{"compound": "tetragonal Ta₂Te", "space_group": "P4/nmm, #129", "method": "PET-OMAD-S (machine-learned potential)", "remark": "doubtful: it includes the strain energy of another functional's geometry", "formation energy [eV per atom]": -0.23}
{"compound": "tetragonal As₃GaIn₄P₂", "space_group": "I-4m2, #119", "method": "AM05", "formation energy [eV per atom]": -0.22}
{"compound": "hexagonal CaLiP", "space_group": "P6₃/mmc, #194", "method": "DFT (LDA)", "formation energy [eV per atom]": -1.09}
{"compound": "trigonal ReS₂Te₂Zr", "space_group": "P3m1, #156", "method": "rev-vdW-DF2", "formation energy [eV per atom]": -0.61}
{"compound": "Mg2Cd2S3Se", "space_group": "Cm", "method": "PET-OMAD-S (machine-learned potential)", "formation energy [eV per atom]": -0.98}
{"compound": "orthorhombic C₄Ta₂TiW", "space_group": "Amm2, #38", "method": "BEEF-vdW", "formation energy [eV per atom]": -0.19}
{"compound": "orthorhombic CuIn₄IrSr₂", "space_group": "Amm2, #38", "method": "PET-OMat-S (machine-learned potential)", "formation energy [eV per atom]": -0.36}
{"compound": "tetragonal Ga₅RhSc", "space_group": "P4/mmm, #123", "method": "DFT-r2SCAN", "formation energy [eV per atom]": -0.59}
{"compound": "monoclinic Ag₂Au₃La₂Pd₄Pt", "space_group": "Pm, #6", "method": "DFT-HSE06", "formation energy [eV per atom]": -0.72}
{"compound": "tetragonal MoSbTi", "space_group": "I4mm, #107", "method": "DFT-r2SCAN", "formation energy [eV per atom]": -0.18}
{"compound": "monoclinic AlAs₅GaIn₂Sb", "space_group": "Cm, #8", "method": "DFT-r2SCAN", "formation energy [eV per atom]": -0.25}
{"compound": "OsP4", "space_group": "C2221", "method": "DFT-HSE06", "formation energy [eV per atom]": -0.48}
{"compound": "orthorhombic AlAsInP", "space_group": "Pmmn, #59", "method": "DFT-r2SCAN", "remark": "doubtful: it includes the strain energy of another functional's geometry", "formation energy [eV per atom]": -0.21}
{"compound": "Lu4C2SSe", "space_group": "P-6m2", "method": "rVV10", "formation energy [eV per atom]": -1.28}
{"compound": "trigonal CsI₃Rb₂", "space_group": "P-3m1, #164", "method": "RPA@r2SCAN", "formation energy [eV per atom]": -1.89}
{"compound": "orthorhombic AgBaCa₃Zn", "space_group": "Imm2, #44", "method": "DFT-r2SCAN", "formation energy [eV per atom]": -0.15}